First-principles data

At the MACE-MPA-0 (machine-learned potential) level, FeGaZn (Pmmm, no. 47) shows a bulk modulus B_0 of 107 GPa.
At the r2SCAN level, In3Al3As2Sb4 (P3m1) (on the lattice of Ga3Al3As2Sb4) shows a bulk modulus B_0 of 82 GPa.
At the r2SCAN level, Mg2GdPd (I4/mmm, no. 139) shows a bulk modulus B_0 of 62 GPa.
At the r2SCAN level, RhCo3Ni2Pt6 (I4/mmm, no. 139) (remark: doubtful) shows a bulk modulus B_0 of 231 GPa.
At the PET-OMat-S (machine-learned potential) level, Rb3CoH6 (Fm-3m, no. 225) shows a bulk modulus B_0 of 22 GPa.
At the Stillinger-Weber (force field) level, Cd2Zn3STe4 (R3m, no. 160) shows a bulk modulus B_0 of 52 GPa.
According to r2SCAN, Nb7Ni (Im-3m, no. 229) has a bulk modulus B_0 of 178 GPa.
According to PBEsol, Sc6SnTe4S (C2/m, no. 12) has a bulk modulus B_0 of 71 GPa.
According to MACE-MPA-0 (machine-learned potential), Rh3GaC (Pm-3m, no. 221) has a bulk modulus B_0 of 208 GPa.
According to r2SCAN, Ca2SbH (P4/nmm, no. 129) has a bulk modulus B_0 of 45 GPa.
At the HSE06 level, RbKNaSb (P6_3mc, no. 186) shows a bulk modulus B_0 of 14 GPa.
According to MEAM (force field), MnFe6Ni7 (P4/mmm, no. 123) has a bulk modulus B_0 of 177 GPa.
According to PET-OMat-S (machine-learned potential), fluorite-type nickel disilicide has a bulk modulus B_0 of 141 GPa.
According to PBEsol, Ru2Al3Ga (C2, no. 5) has a bulk modulus B_0 of 181 GPa.
According to PET-OMat-S (machine-learned potential), Nb4ZrB6 (Cmmm) has a bulk modulus B_0 of 252 GPa.
According to WC, Y2PtZn (P4/mmm) has a bulk modulus B_0 of 92 GPa.
At the SevenNet-0 (machine-learned potential) level, FeCo2Si (P4/mmm, no. 123) (remark: doubtful: it relaxed to a cell whose proportions differ from the given one's by over 8%) shows a bulk modulus B_0 of 199 GPa.
At the HSE06 level, Na2SiMoN4 (I-4, no. 82) (fixed Na2GeMoN4 cell) shows a bulk modulus B_0 of 69 GPa.
At the HSE06 level, BaSnCl4 (P4/mmm, no. 123) shows a bulk modulus B_0 of 36 GPa.
At the PBEsol level, CoCu (P-3m1, no. 164) shows a bulk modulus B_0 of 198 GPa.
At the r2SCAN level, rock-salt RbCl (Fm-3m) shows a bulk modulus B_0 of 17 GPa. Measurements on it find a bulk modulus of 16 GPa (NaCl type).
According to GFN1-xTB (tight binding), ZrSi5N8 (F-43m) has a bulk modulus B_0 of 215 GPa.
At the MACE-MPA-0 (machine-learned potential) level, Al6NP4As (P3m1, no. 156) shows a bulk modulus B_0 of 94 GPa.
At the EAM (force field) level, Co2Ag (I4/mmm) shows a bulk modulus B_0 of 152 GPa.
According to PET-OMat-S (machine-learned potential), Si7Ge2Sn5 (R3m, no. 160) has a bulk modulus B_0 of 56 GPa.
According to MACE-MPA-0 (machine-learned potential), KCd2Zn2As3 (R-3m, no. 166) has a bulk modulus B_0 of 35 GPa.
According to MACE-MPA-0 (machine-learned potential), ZrNbGe (P4/nmm, no. 129) has a bulk modulus B_0 of 156 GPa.
According to r2SCAN, BaCa2Pb (Cmcm, no. 63) has a bulk modulus B_0 of 21 GPa.
At the PBEsol level, TiVO4 (Pmn2_1, no. 31) shows a bulk modulus B_0 of 90 GPa.
According to HSE06, KHgH3 (Pm-3m) has a bulk modulus B_0 of 44 GPa.
According to r2SCAN, Hf2Rh6C (Fm-3m, no. 225) has a bulk modulus B_0 of 251 GPa.
At the SevenNet-l3i5 (machine-learned potential) level, Ti2CoAl3 (R-3m, no. 166) shows a bulk modulus B_0 of 130 GPa.